Q: What does HSE06 give for a N-on-Ga antisite defect in ordered Ga0.25Al0.75N (space group Cm)?
A: The (−/2−) level relative to the valence band maximum is 3.64 eV, the (−/2−) level's depth below the conduction band minimum is 1.25 eV, the (2−/3−) level relative to the valence band maximum is 3.90 eV and the (2−/3−) level's depth below the conduction band minimum is 0.99 eV.